First-principles data

Task: estimate the r²SCAN result for CuMg$_3$Ca$_2$ in P6$_3$/mmc, No. 194.
Answer: ε$_2$^inter(3 eV) 4.4 and ε$_2$^inter(5 eV) 2.8

Task: estimate the r²SCAN result for Zn$_4$Rh$_5$Ta in P4/mmm, No. 123.
Answer: ε$_2$^inter(3 eV) 14 and ε$_2$^inter(5 eV) 9.9

Task: estimate the r²SCAN result for Ni$_9$Mg$_2$La in R$\bar{3}$m, No. 166.
Answer: ε$_2$^inter(0.5 eV) 101, ε$_2$^inter(0.75 eV) 70, ε$_2$^inter(1 eV) 49, ε$_2$^inter(1.25 eV) 41, ε$_2$^inter(1.5 eV) 30 and ε$_2$^inter(2 eV) 22

Q: What does r²SCAN give for YZrPSe in R3m?
A: The ε$_2$^inter(0.5 eV) is 68, the ε$_2$^inter(0.75 eV) is 44, the ε$_2$^inter(1 eV) is 28, the ε$_2$^inter(1.25 eV) is 21, the ε$_2$^inter(1.5 eV) is 16 and the ε$_2$^inter(2 eV) is 9.3.

Task: estimate the r²SCAN result for Pd3In in Pmmn.
Answer: ε$_2$^inter(0.5 eV) 61, ε$_2$^inter(0.75 eV) 30, ε$_2$^inter(1 eV) 25, ε$_2$^inter(1.25 eV) 26, ε$_2$^inter(1.5 eV) 24 and ε$_2$^inter(2 eV) 17

Task: estimate the r²SCAN result for AuCuPdMg in Pmmm, No. 47.
Answer: ε$_2$^inter(0.5 eV) 51, ε$_2$^inter(0.75 eV) 38, ε$_2$^inter(1 eV) 43, ε$_2$^inter(1.25 eV) 34, ε$_2$^inter(1.5 eV) 25 and ε$_2$^inter(2 eV) 13

Task: estimate the r²SCAN result for Pd$_6$Sr$_2$SiB in R$\bar{3}$m, No. 166.
Answer: ε$_2$^inter(0.5 eV) 71, ε$_2$^inter(0.75 eV) 51, ε$_2$^inter(1 eV) 24, ε$_2$^inter(1.25 eV) 16, ε$_2$^inter(1.5 eV) 10 and ε$_2$^inter(2 eV) 18

Task: estimate the r²SCAN result for BaIn2Sn8 in C2/m.
Answer: ε$_2$^inter(3 eV) 14 and ε$_2$^inter(5 eV) 3.0

Q: What does r²SCAN give for Y6PtSe3S2 in C2/m?
A: The ε$_2$^inter(3 eV) is 2.7 and the ε$_2$^inter(5 eV) is 6.2.

Q: What does r²SCAN give for AlCoMn$_2$ in P4mm, No. 99?
A: The ε$_2$^inter(3 eV) is 18 and the ε$_2$^inter(5 eV) is 8.6.

Task: estimate the r2SCAN+rVV10 result for Zr$_2$SiAsSe$_2$ in P$\bar{4}$m2, No. 115.
Answer: ε$_2$^inter(0.5 eV) 25, ε$_2$^inter(0.75 eV) 12, ε$_2$^inter(1 eV) 12, ε$_2$^inter(1.25 eV) 13, ε$_2$^inter(1.5 eV) 12 and ε$_2$^inter(2 eV) 12

Task: estimate the r²SCAN result for CaY3Au4 in R-3m.
Answer: ε$_2$^inter(0.5 eV) 86, ε$_2$^inter(0.75 eV) 41, ε$_2$^inter(1 eV) 17, ε$_2$^inter(1.25 eV) 9.1, ε$_2$^inter(1.5 eV) 5.9 and ε$_2$^inter(2 eV) 4.5

Task: estimate the r²SCAN result for IrNiLa$_3$ in C2/m, No. 12.
Answer: ε$_2$^inter(0.5 eV) 63, ε$_2$^inter(0.75 eV) 46, ε$_2$^inter(1 eV) 32, ε$_2$^inter(1.25 eV) 26, ε$_2$^inter(1.5 eV) 22 and ε$_2$^inter(2 eV) 17

Q: What does r²SCAN give for SnMn$_3$N antiperovskite?
A: The ε$_2$^inter(3 eV) is 12 and the ε$_2$^inter(5 eV) is 6.7.

Task: estimate the r²SCAN result for Rh2AuIn in Fm-3m.
Answer: ε$_2$^inter(0.5 eV) 26, ε$_2$^inter(0.75 eV) 36, ε$_2$^inter(1 eV) 36, ε$_2$^inter(1.25 eV) 26, ε$_2$^inter(1.5 eV) 25 and ε$_2$^inter(2 eV) 19

Task: estimate the r²SCAN result for GaRu$_4$Sc$_5$ in P4/mmm, No. 123.
Answer: ε$_2$^inter(0.5 eV) 67, ε$_2$^inter(0.75 eV) 18, ε$_2$^inter(1 eV) 7.8, ε$_2$^inter(1.25 eV) 7.5, ε$_2$^inter(1.5 eV) 11 and ε$_2$^inter(2 eV) 13

Q: What does r²SCAN give for Ag$_3$PtLa$_4$ in P4/mmm, No. 123?
A: The ε$_2$^inter(0.5 eV) is 63, the ε$_2$^inter(0.75 eV) is 29, the ε$_2$^inter(1 eV) is 18, the ε$_2$^inter(1.25 eV) is 14, the ε$_2$^inter(1.5 eV) is 14 and the ε$_2$^inter(2 eV) is 12.

Q: What does r²SCAN give for AlZn$_2$MgBa in I$\bar{4}$m2, No. 119?
A: The ε$_2$^inter(0.5 eV) is 39, the ε$_2$^inter(0.75 eV) is 38, the ε$_2$^inter(1 eV) is 37, the ε$_2$^inter(1.25 eV) is 29, the ε$_2$^inter(1.5 eV) is 19 and the ε$_2$^inter(2 eV) is 22.

Q: What does r²SCAN give for In$_4$Y$_3$ in R$\bar{3}$, No. 148?
A: The ε$_2$^inter(0.5 eV) is 84, the ε$_2$^inter(0.75 eV) is 54, the ε$_2$^inter(1 eV) is 35, the ε$_2$^inter(1.25 eV) is 29, the ε$_2$^inter(1.5 eV) is 25 and the ε$_2$^inter(2 eV) is 21.

Task: estimate the r²SCAN result for Sn$_3$Ir$_2$ in P6$_3$/mmc, No. 194.
Answer: ε$_2$^inter(3 eV) 13 and ε$_2$^inter(5 eV) 9.2

Q: What does r²SCAN give for CuPtTa$_2$ in Pmm2, No. 25?
A: The ε$_2$^inter(0.5 eV) is 63, the ε$_2$^inter(0.75 eV) is 44, the ε$_2$^inter(1 eV) is 29, the ε$_2$^inter(1.25 eV) is 29, the ε$_2$^inter(1.5 eV) is 23 and the ε$_2$^inter(2 eV) is 22.

Q: What does r²SCAN give for ZnPdMgSr in R3m, No. 160?
A: The ε$_2$^inter(0.5 eV) is 60, the ε$_2$^inter(0.75 eV) is 40, the ε$_2$^inter(1 eV) is 25, the ε$_2$^inter(1.25 eV) is 15, the ε$_2$^inter(1.5 eV) is 9.7 and the ε$_2$^inter(2 eV) is 5.2.

Q: What does r²SCAN give for Ir$_3$Mg$_2$Ge in R$\bar{3}$m, No. 166?
A: The ε$_2$^inter(3 eV) is 13 and the ε$_2$^inter(5 eV) is 5.3.

Task: estimate the r²SCAN result for In$_2$ZnPd$_5$ in Pbam, No. 55.
Answer: ε$_2$^inter(0.5 eV) 51, ε$_2$^inter(0.75 eV) 62, ε$_2$^inter(1 eV) 61, ε$_2$^inter(1.25 eV) 48, ε$_2$^inter(1.5 eV) 35 and ε$_2$^inter(2 eV) 15